{"formula": "fcc La", "sg": "Fm-3m", "xc": "DFT (r2SCAN)", "formation energy [eV/atom]": 0.01}
{"formula": "Ba8Sr6Ni", "sg": "R-3", "xc": "DFT (r2SCAN)", "formation energy [eV/atom]": 0.00}
{"formula": "Na3TmBi2Se6", "sg": "C2/m", "xc": "r2SCAN+rVV10", "formation energy [eV/atom]": -1.23}
{"formula": "In4Ga4Sn", "sg": "I4/mmm", "xc": "DFT (r2SCAN)", "formation energy [eV/atom]": 0.12}
{"formula": "Ca2YRuO6", "sg": "P21/c", "xc": "DFT (r2SCAN)", "formation energy [eV/atom]": -2.73}
{"formula": "La8Ir3", "sg": "R-3", "xc": "DFT (r2SCAN)", "formation energy [eV/atom]": -0.52}
{"formula": "MgNi2TeO6", "sg": "P2_1/c", "xc": "r2SCAN+U", "formation energy [eV/atom]": -1.59}
{"formula": "CoRhPt", "sg": "I4mm", "xc": "DFT (r2SCAN)", "formation energy [eV/atom]": -0.07}
{"formula": "Mg2TeSe", "sg": "I-42d", "xc": "r2SCAN+rVV10", "formation energy [eV/atom]": -1.23}
{"formula": "TaFe3", "sg": "Fm-3m", "xc": "DFT (r2SCAN)", "formation energy [eV/atom]": -0.01}
{"formula": "ScFeGe3", "sg": "Pbcm", "xc": "DFT (r2SCAN)", "formation energy [eV/atom]": -0.27}
{"formula": "C13H10ClNO", "sg": "P2_1", "xc": "r2SCAN+rVV10", "formation energy [eV/atom]": -0.10}
{"formula": "TlMnF6", "sg": "P-1", "xc": "r2SCAN+U", "formation energy [eV/atom]": -2.37}
{"formula": "K2MnBr6", "sg": "P2_1/c", "xc": "r2SCAN+U+rVV10", "formation energy [eV/atom]": -1.29}
{"formula": "Rb2KCuO2", "sg": "Pnnm", "xc": "DFT (r2SCAN)", "formation energy [eV/atom]": -1.11}
{"formula": "Ag3Ga", "sg": "Imm2", "xc": "DFT (r2SCAN)", "formation energy [eV/atom]": 0.01}
{"formula": "Sr3Y3ScSe8", "sg": "R-3m", "xc": "r2SCAN+rVV10", "formation energy [eV/atom]": -2.19}
{"formula": "MgZrIr2", "sg": "P4/mmm", "xc": "DFT (r2SCAN)", "formation energy [eV/atom]": -0.80}
{"formula": "MgUCl6", "sg": "C2/m", "xc": "r2SCAN+rVV10", "formation energy [eV/atom]": -2.16}
{"formula": "BaAgScTe3", "sg": "Cmcm", "xc": "r2SCAN+rVV10", "formation energy [eV/atom]": -1.35}
{"formula": "TiCuSn2", "sg": "P4/nmm", "xc": "DFT (r2SCAN)", "formation energy [eV/atom]": -0.12}
{"formula": "MgAuZn4", "sg": "F-43m", "xc": "DFT (r2SCAN)", "formation energy [eV/atom]": -0.16}
{"formula": "Cs5BiO4F2", "sg": "Amm2", "xc": "r2SCAN+rVV10", "formation energy [eV/atom]": -1.91}
{"formula": "Rb3LaNp2O9", "sg": "P-3m1", "xc": "r2SCAN+U", "formation energy [eV/atom]": -2.89}